Computed values

Within r²SCAN, Cu4Zn5 in I4/mmm, no. 139 is found to have a formation energy of -0.1 eV per atom.
Within GGA-PBEsol, Ba2SnTe5 in Cm is found to have a formation energy of -0.9 eV per atom.